First-principles data

wurtzite GaN in P63mc, Ir_Ga, charge 0, spin 1, about Cs symmetry, nucleus: Ga with 4 N at 1.93 to 1.96 Å, 3.2 Å from the atom with the most spin / DD-PBE0 on HSE06 geometries / CQ(⁶⁹Ga): 3.69 MHz / net unpaired spin inside the atomic Voronoi polyhedron: 0.003 electrons
beta-Ga2O3 in C2/m, Ti_Ga–Al_Ga complex, charge 0, spin 1/2, on the Ga site with 6 O at a mean 2.00 Å and the Ga site with 6 O at a mean 2.00 Å, about C1 symmetry, nucleus: Ga with 4 O at 1.83 to 1.87 Å, 3.29 Å from the atom with the most spin / HSE06 hybrid DFT (remark: the sign means little, as η is near 1) / CQ(⁶⁹Ga): 15.6 MHz / nuclear quadrupole coupling asymmetry η: 0.94